Calculated properties

bare monoclinic HfO2(001), ordered monolayer of the thiol C6H5F9S (R-SH → RS* + H*, R = 1H,1H,2H,2H-perfluorohexyl, H* on a surface anion) | optB88-vdW on rev-vdW-DF2 geometries (remark: not checked against measurements; the surface may rebuild to a lower form; a small difference, which magnifies errors) | differential reaction energy per molecule from 2.53 to 3.79 molecules/nm² (negative = favorable): -2.0 eV
amorphous Ti54Al36N10, melt-quenched, atoms at rest | LDA + Kubo-Greenwood on PBEsol geometries (remark: the same calculation in r2SCAN missed its lab check on glasses; a learned potential made the glass) | residual electrical resistivity ρ_res: 201 μΩ-cm